First-principles data

hafnium zirconate (HfZrO₄) (No. 2), substitutional Co impurity at the Zr site, alloy with an ordered atomic arrangement by r2SCAN meta-GGA => Co local moment for q = -2 (PAW sphere) 2.69 Bohr magnetons, Co local moment for q = -3 (PAW sphere) 2.03 Bohr magnetons